At the TASK level, a P vacancy near the HfO<sub>2</sub>/InP(001) (In-terminated) interface (2.0 Å into the InP from interface 2, the lower cation-terminated (001) face of InP against HfO2, at a site bonded to 4 In) (remark: one site in one model; a metastable level in HSE06; includes a wider rearrangement of the stack; the same calculation in HSE06 missed its lab check) shows a (-1/-2) charge transition level above the VBM of InP of 1.71 eV. According to TASK, an In vacancy near the interface of Al2O3 on In-terminated InP(001) (1.2 Å into the InP from interface 1, the upper cation-terminated (001) face of InP against Al2O3, at a site bonded to 2 O + 2 P) (remark: one site in one model; a metastable level in HSE06; the same calculation in HSE06 missed its lab check) has a (-1/-2) charge transition level above the VBM of InP of 1.56 eV and a (-2/-3) charge transition level above the VBM of InP of 1.51 eV.